Calculated properties

According to DFT (r2SCAN), Mg6PdGa3 (space group P21/m) has a Pd 4d orbital occupancy per atom of 9.6, a palladium 4d band centre (filled states only, Fermi level at zero) of -3.32 eV, a Ga 4s orbital occupancy per atom of 1.6, a gallium 4s band centre (filled states only, Fermi level at zero) of -6.15 eV, a Ga 4p orbital occupancy per atom of 3.1 and a gallium 4p band centre (filled states only, Fermi level at zero) of -2.92 eV. At the DFT (r2SCAN) level, ZrTi2In5 (space group No. 139) shows an In 5p orbital occupancy per atom of 2.2 and an indium 5p band centre (filled states only, Fermi level at zero) of -3.39 eV. At the r2SCAN+U level, AcFeHfO5 (space group No. 15) shows a Hf 5d orbital occupancy per atom of 1.7, a band center ε_5d − E_VBM of occupied Hf states of -2.91 eV, an O 2p orbital occupancy per atom of 4.9 and a band center ε_2p − E_VBM of occupied O states of -2.00 eV. At the DFT (r2SCAN) level, Rb2NaCmF6 (space group No. 87) shows a F 2p orbital occupancy per atom of 5.7 and a band center ε_2p − E_VBM of occupied F states of -3.34 eV. According to DFT (r2SCAN), Mg2GaSi (space group No. 11) has a Ga 4s orbital occupancy per atom of 1.4, a gallium 4s band centre (filled states only, Fermi level at zero) of -6.85 eV, a Ga 4p orbital occupancy per atom of 3.1, a gallium 4p band centre (filled states only, Fermi level at zero) of -3.32 eV, a Si 3p orbital occupancy per atom of 3.7 and a silicon 3p band centre (filled states only, Fermi level at zero) of -3.39 eV. At the DFT (r2SCAN) level, Li2Ti2Ir2GaSi (space group P-4m2) shows a Ti 3d orbital occupancy per atom of 2.9, a titanium 3d band centre (filled states only, Fermi level at zero) of -1.71 eV, an Ir 5d orbital occupancy per atom of 8.0, an iridium 5d band centre (filled states only, Fermi level at zero) of -3.02 eV, a Ga 4s orbital occupancy per atom of 1.2 and a gallium 4s band centre (filled states only, Fermi level at zero) of -6.97 eV. According to DFT (r2SCAN), Rh8Pt3 (space group C2/m) has a Rh 4d orbital occupancy per atom of 8.2, a rhodium 4d band centre (filled states only, Fermi level at zero) of -3.02 eV, a Pt 5d orbital occupancy per atom of 8.8 and a platinum 5d band centre (filled states only, Fermi level at zero) of -4.01 eV. According to DFT (r2SCAN), MnPt9Sn2 (space group No. 123) has a Mn 3d orbital occupancy per atom of 5.4, a manganese 3d band centre (filled states only, Fermi level at zero) of -2.77 eV, a Pt 5d orbital occupancy per atom of 9.0, a platinum 5d band centre (filled states only, Fermi level at zero) of -3.37 eV, a Sn 5s orbital occupancy per atom of 1.4 and a tin 5s band centre (filled states only, Fermi level at zero) of -8.05 eV.